Calculated properties

Compound  Symmetry  System  Theory  Remark  Result
FrCrSe2  R-3m, No. 166  -  GGA-PBEsol  -  volume per atom 25.9 Å³/atom
ordered Bi2S2.5Se0.5  C2/m, No. 12  -  MS1  doubtful  effective mass of electrons 0.18 m_0
Sc4Ru3In  P4/mmm  Mg substituting for Sc, 1 in 16  r²SCAN  -  lattice parameter a 4.572 Å; c-axis lattice parameter 6.717 Å; mean distance between the dopant and its 13 nearest neighbours 2.965 Å; ΔV/V (per-atom volumes) -0.572 %
zircon-type gadolinium orthovanadate  -  phosphorus replacing oxygen, substituted fraction x = 1/24  HSE  -  calculated HOMO-LUMO energy gap ΔEHL 1.493 eV; net spin magnetisation per cell 43 μB; maximum spin magnetic moment on a single atom 6.953 μB
CaYIr(110) slab  F-43m, No. 216  11.9 Å thick film  r²SCAN  -  work function 3.04 eV
Hf4PtAu7Al4  Imm2, No. 44  near configuration  r²SCAN  doubtful  E_int of the pair (< 0 for attraction) 0.146 eV
SrPt2B  P3212, No. 153  carbon replacing boron, substituted fraction x = 1/9  PET-OMat-S (machine-learned potential)  -  substitution energy 1.59 eV
Ti2Sn3Se10  P-1  I substituting for Se (site 2 of 5), 1 in 20  HSE06+D3(BJ)  doubtful: it includes the strain energy of another functional's geometry  substitution energy -0.72 eV
BaLaTe2(11-20) slab  R-3m, No. 166  11.6 Å thick film  HSE  doubtful  N(E) within ~0.2 eV of EF 0.445 states/eV per atom
YAgSeTe  Cmm2, No. 35  neutral vacancy on the selenium sublattice, 32-atom supercell  r²SCAN  -  mean radial displacement of the defect's first coordination shell (positive outward) -0.460 Å; largest displacement of a host atom 1.383 Å
CaYSe2F  P4/nmm, No. 129  neutral vacancy on the selenium sublattice (next to 1 Y), vs. pure elements, 30 atoms/cell  mBEEF  doubtful: it includes the strain energy of another functional's geometry  ΔEf 2.88 eV
Ga5Al2As6Sb  R3m, No. 160  neutral interstitial antimony, vs. pure elements, 42 atoms/cell  GGA-PBEsol  doubtful: it relaxed to a cell whose proportions differ from the given one's by over 8%  ΔEf 3.29 eV
MoRhCo2  P3m1, No. 156  -  GGA-PBEsol  without LO-TO splitting  top zone-centre optical mode 264 cm-1
Ca2MgHg3O6  C2/m, No. 12  -  revPBE0  -  bulk modulus K 75 GPa
Rb2CdGe  Cmcm, No. 63  silicon replacing germanium, substituted fraction x = 1/8  HSE  -  calculated largest spacing between adjacent energy levels near the Fermi level 0.552 eV; calculated HOMO-LUMO energy gap ΔEHL 0.552 eV
KAgReBr6  P312, No. 149  -  GGA-PBEsol  -  effective mass of electrons 1.14 m_0